formula & symmetry & system & method & remark & result \\
\hline
HfSe$_{2}$Cl$_{2}$ & P$\bar{1}$ & - & PET-OMAD-S+D3(BJ) (machine-learned potential) & - & G$_{H}$ 19.41 GPa; polycrystalline Young's modulus (Hill) 48.43 GPa; Poisson's ratio (Hill) 0.248 \\
Ga2Al3N5 & R3m & -3.6% biaxial strain in the (0001) plane & r2SCAN & - & out-of-plane strain ε$_{⊥}$ for the (0001) orientation 1.419 % \\
BaAg$_{2}$Ge$_{2}$ & I4/mmm & - & r2SCAN & - & frequency of the lowest Γ-point optical mode (negative values denote imaginary frequencies) 46.09 1/cm \\
NaSrAlH$_{6}$ & F$\bar{4}$3m & strained +4.5% in shear between [001] and [110] & r2SCAN & - & theoretical band gap 3.2 eV \\
ZnAlAsS & R3m & - & MGGAC & - & harmonic average of the effective mass of holes over crystal directions 0.367 m_0 \\
ScPt$_{2}$Ag & P4/mmm & - & HSE06 & without LO-TO splitting & ω$_{max}$(Γ) 252 1/cm \\
YSc$_{6}$AlN$_{8}$ & Cmmm & - & evGW0@r²SCAN & - & theoretical E$_{g}$ (direct) 1.092 eV \\
LaSc$_{2}$NSe$_{2}$ & P$\bar{3}$m1 & - & HSE06 & - & bulk modulus B 104 GPa \\
RbYS$_{2}$ & P6$_{3}$/mmc & +2.25% biaxial strain parallel to (10$\bar{1}$0), zero out-of-plane strain & HSE06 & - & theoretical E$_{g}$ (direct) 4.073 eV; strain energy per atom 8.727 meV per atom; ⟨σ$_{∥}$⟩ (tension positive) 2.158 GPa \\
LiTlMoF6 & P312 & - & PET-OMat-S (machine-learned potential) & - & single-crystal elastic constant C44 10.61 GPa; Poisson's ratio (Hill) 0.361; polycrystalline P-wave velocity 2.862 km/s; v$_{t}$ (polycrystal) 1.334 km/s; θ$_{D}$ from the mean sound velocity 171.8 K \\
CdIn$_{2}$GeSbAs$_{3}$ & Cm & -0.75% strain applied along the [010] axis & r2SCAN & - & average volume per atom 28 Å³ per atom \\
PdNi$_{2}$Sn$_{4}$ & R$\bar{3}$m & under 12 GPa pressure & MACE-MPA-0 (machine-learned potential) & - & average volume per atom 18 Å³ per atom \\
SeF$_{4}$ & P2$_{1}$ & under 0.5 GPa pressure & rev-vdW-DF2 & - & theoretical E$_{g}$ (direct) 4.406 eV \\
Ga$_{2}$AlPSb$_{2}$ & P3m1 & - & HISS & - & bulk modulus B 67 GPa \\
CdZn$_{3}$SeTe$_{2}$S & Pm & - & r2SCAN & - & average volume per atom 26 Å³ per atom \\
Hf3Ga5 & Pmmm & - & PBEsol & - & θ$_{D}$ from the mean sound velocity 319.7 K \\
PF5 & P63/mmc & at 1 GPa & r²SCAN+D3(BJ) & without LO-TO splitting & ω$_{max}$(Γ) 1006 1/cm \\
CuAgZnSiS$_{4}$ & I$\bar{4}$ & - & r2SCAN & without LO-TO splitting & ω$_{max}$(Γ) 496 1/cm \\
hexagonal diamond Si & P63/mmc & -2% biaxial strain in the (11-20) plane & SCC-DFTB (tight binding) & - & frequency of the lowest Γ-point optical mode (negative values denote imaginary frequencies) 117.9 1/cm \\
RuCu$_{3}$Ni$_{2}$ & P3m1 & - & HSE06 & - & magnetic moment per atom 0.5 μ_B/atom \\
W$_{3}$MoSe$_{2}$Te$_{6}$ & P3m1 & - & SCAN & - & theoretical E$_{g}$ (direct) 0.359 eV \\
LaSbO$_{4}$ & I4$_{1}$/a & - & HSE06 & without LO-TO splitting & ω$_{max}$(Γ) 756 1/cm \\
Sn$_{3}$Pb & Pm$\bar{3}$m & - & WC & doubtful & density of states within about 0.4 eV of the Fermi energy 0.472 states/eV per atom \\
Zr$_{3}$NbPd$_{2}$ & P4/mmm & - & r²SCAN-L & - & average volume per atom 19 Å³ per atom \\